Calculated properties

crystal, symmetry, method, formation energy [eV/atom]
ZrW2N4, "Pbcn, orthorhombic", r2SCAN, -1.13
K2Na2Hg3MoS8, "P2, monoclinic", r2SCAN+rVV10, -0.77